Computed values

Compound	Space group	System	Functional	Remark	Substitution energy [eV]
ordered Sn0.3125Ge0.3125Si0.375	P3m1	Sb_Ge (site 5 of 5), sublattice concentration 1/15	r²SCAN	-	0.57
stannite-type Cu2HgSnTe4	-	P_Hg, sublattice concentration 1/4	SevenNet-0 (machine-learned potential)	-	1.16
Hf3Ta2NbC6	P3m1	vanadium-on-Ta substitution (site 1 of 2), sublattice concentration 1/6	BLYP	doubtful: it includes the strain energy of another functional's geometry	0.70
CaLaCuSSe2	Cmcm	Sc substituting for Ca, 1 in 6	r²SCAN	-	1.74